compound & symmetry & system & theory & remark & defect formation energy [eV] & experimental value \\
\hline
C15 Laves phase BaPt2 & - & neutral vacancy on the Ba sublattice (VBa), Ba-rich limit & r2SCAN meta-GGA & - & 1.81 & - \\
Sr4Ga2O7 & P2_1/c, no. 14 & neutral vacancy on the O sublattice (VO), lattice site 4e, (x, y, z) = (0.5, 0.68, 0.67), at the O-rich chemical potential & r2SCAN meta-GGA & - & 4.42 & - \\
scheelite-type LaAsO4 & - & neutral vacancy on the As sublattice (VAs), As-rich limit & r2SCAN meta-GGA & - & 9.43 & - \\
Sr2Ti2Sb2OF2 & I4/mmm, no. 139 & neutral vacancy on the Ti sublattice (VTi), Ti-rich limit & r2SCAN meta-GGA & - & 2.42 & - \\
Zr5Rh2In4 & Pbam, no. 55 & neutral vacancy on the Rh sublattice (VRh), Rh-rich limit & r2SCAN meta-GGA & - & 2.50 & - \\
Nb3Au2 & I4/mmm, no. 139 & neutral vacancy on the Au sublattice (VAu), Au-rich limit & r2SCAN meta-GGA & - & 1.79 & - \\
Hf3Ni4Ge4 & Immm & neutral Hf vacancy, site 2a at 0 0 0, Hf-rich & r2SCAN meta-GGA & - & 2.32 & - \\
In(NO3)3 & Cc & neutral O vacancy, site 4a at 0.52 0.47 0.71, O-rich & r2SCAN meta-GGA & - & 0.95 & - \\
Ta4Ni3S16 & C2/m, no. 12 & neutral vacancy on the S sublattice (VS), S-rich chemical potentials, position 4i, (x, y, z) = (0.43, 0, 0.31) & r2SCAN+rVV10 & Another defect let the crystal relax to a form that is 6 meV per atom lower, so the crystal may be unstable, though in a metal so small a gain may come from the sampling of k-points & 0.78 & - \\
Nb2CP MAX phase & - & neutral vacancy on the C sublattice (VC), C-rich limit & r2SCAN meta-GGA & - & 1.25 & - \\
Sr4In2N & I4_1/amd, no. 141 & neutral vacancy on the Sr sublattice (VSr), lattice site 8e, (x, y, z) = (0, 0.25, 0.13), at the Sr-rich chemical potential & r2SCAN meta-GGA & - & 1.86 & - \\
OI-HfO2 & - & neutral vacancy on the O sublattice (VO), Wyckoff 8c, x = 0.0, y = 0.02, z = 0.74, oxygen-rich & r2SCAN meta-GGA & - & 6.56 & - \\
CuAu-ordered Ga0.5Al0.5N & P-4m2, no. 115 & neutral vacancy on the Ga sublattice (VGa), Ga-rich limit & r2SCAN meta-GGA & - & 7.42 & - \\
Si(CN2)2 & Pn-3m, no. 224 & neutral vacancy on the Si sublattice (VSi), Si-rich limit & r2SCAN meta-GGA & - & 8.10 & - \\
Mn2RuSi & F-43m & neutral Mn vacancy, site 4a at 0 0 0, Mn-rich & r2SCAN meta-GGA & - & 0.04 & - \\
TlBa2YCu2O7 & P4/mmm, no. 123 & neutral vacancy on the O sublattice (VO), Wyckoff 1c, x = 0.5, y = 0.5, z = 0, oxygen-rich & r2SCAN meta-GGA & Another defect let the crystal relax to a form that is 11 meV per atom lower, so the crystal is unstable at 0 K, and these numbers are for the undistorted form & 0.89 & - \\
LaNi2P2 & I4/mmm, no. 139 & neutral vacancy on the Ni sublattice (VNi), Ni-rich limit & r2SCAN meta-GGA & - & 1.08 & - \\
Ba2HfS4 & I4/mmm, no. 139 & neutral vacancy on the S sublattice (VS), lattice site 4e, (x, y, z) = (0, 0, 0.16), at the S-rich chemical potential & r2SCAN+rVV10 & - & 2.53 & - \\
delta′-Ti2N & - & neutral vacancy on the Ti sublattice (VTi), Ti-rich limit & r2SCAN meta-GGA & - & 3.76 & - \\
eta-Ta2N3 & Pnma & neutral N vacancy, site 4c at 0.28 0.25 0.2, N-rich & r2SCAN meta-GGA & Another defect let the crystal relax to a form that is 3 meV per atom lower, so the crystal may be unstable, though in a metal so small a gain may come from the sampling of k-points & 1.51 & - \\
bcc V & - & neutral vacancy (v_V), V-rich limit & r2SCAN meta-GGA & - & 2.53 & V (bcc, Im-3m): vacancy formation energy = 2.2 eV \\
NbNiTe5 & Cmcm, no. 63 & neutral vacancy on the Nb sublattice (VNb), Nb-rich limit & r2SCAN+rVV10 & - & 4.31 & - \\
double perovskite La2NiRuO6 & - & neutral vacancy on the La sublattice (VLa), La-rich limit & r2SCAN+U & - & 8.21 & - \\
BiCu3S4 & I-42m, no. 121 & neutral vacancy on the S sublattice (VS), S-rich limit & r2SCAN meta-GGA & - & 0.43 & - \\